Calculated properties

Zn3Fe2GeS8 in Pc; DFT-r2SCAN; ρ 3.62 g/cm3; energy relative to competing phases 39 meV/atom; cohesive energy (E_coh) 3.61 eV per atom
LuYCo2C2 in P4_2/mcm, no. 132, (001) surface; DFT-r2SCAN; surface formation energy 1.96 J m⁻²
Ru3Te5 in Cmc2_1, no. 36; r2SCAN+rVV10; E_f -0.30 eV per atom
NaScGeS4 in Pnma, no. 62; r2SCAN+rVV10; E_f -1.33 eV per atom
HfTi2Mn8Zn in Cm, no. 8; DFT-r2SCAN; bulk modulus B0 70 GPa
In2CrTe6 in P-1, no. 2; r2SCAN+rVV10; ρ 6.46 g/cm3; energy relative to competing phases 49 meV/atom; cohesive energy (E_coh) 2.99 eV per atom
KAcGe in Pnma; DFT-HSE06; calculated bandgap 0.64 eV
LuFeBC in Pmc2_1, no. 26; DFT-r2SCAN; shear modulus 99 GPa; E-modulus 244 GPa
chalcopyrite ZnGeP2 in I-42d, (102) surface; DFT-r2SCAN; surface formation energy 0.93 J m⁻²
NbFeBe4 in F-43m, no. 216; DFT-r2SCAN; E_f -0.17 eV per atom
MoMn2GeC in Cmcm, no. 63; DFT-r2SCAN; magnetic moment 0.00 Bohr magnetons per atom
CaBi(PO4)Cl2 in P-1, no. 2; DFT-r2SCAN; ρ 4.06 g/cm3; energy relative to competing phases 32 meV/atom; cohesive energy (E_coh) 4.72 eV per atom